Simulation summary

When hexagonal Hf<sub>2</sub>SbAs (space group P6<sub>3</sub>/mmc) (temperature: 1800) is calculated with PET-MAD, by classical dynamics, the average coefficient of linear thermal expansion between 300 K and 1800 K from MD simulations using a universal machine-learning potential is 11.1 10⁻⁶/K.

When tetragonal Hf<sub>2</sub>N<sub>2</sub>Te (space group I4/mmm) is calculated with GGA-PBEsol, the shear modulus μ is 44 GPa and the Young's modulus E is 115 GPa.

We ran HSE06 on orthorhombic MnIn<sub>4</sub>ON<sub>4</sub> (space group Cmc2<sub>1</sub>) and found that its computed E<sub>gap</sub> is 0.7 eV.

When Rb3Mo10N15 (space group Amm2) is calculated with r²SCAN, the B<sub>0</sub> is 157 GPa.

We ran r²SCAN on hexagonal CuZr<sub>2</sub>N<sub>3</sub> (space group P6<sub>3</sub>/mmc) and found that its B<sub>0</sub> is 201 GPa.

When cubic perovskite BaNbO<sub>3</sub> (double counting: following, kelvin: 600) is calculated with r2SCAN+DMFT at 600 K, the relative DMFT spectral weight of the magnetic ions at the poorer gap edge (taken as 0 for no gap or a gap set by a wide band) is 0.00 %.

We ran r2SCAN+rVV10 on the (010) surface of PbBi2Sc2SnO12 (space group Cmm2) and found that its semilocal IP is 7.88 eV and its electron affinity E<sub>ea</sub> calculated with a semilocal XC functional is 6.84 eV.

We ran r²SCAN on the (103) surface of Cr2Al (space group I4/mmm) and found that its surface energy γ is 2.2 J/m^2.